{"compound": "NbW₂S₃Se₃", "system": "neutral tungsten vacancy (site 2 of 2) in a sheet, 27-atom supercell, elemental reference states", "method": "PET-OMat-S (machine-learned potential)", "E_form [eV]": 5.40}
{"compound": "FeB-type TiSi", "space_group": "Pnma", "method": "SevenNet-l3i5 (machine-learned potential)", "formation energy [eV atom⁻¹]": -0.80, "experimental value": "formation enthalpy -39.2 kcal/mol (orthorhombic)"}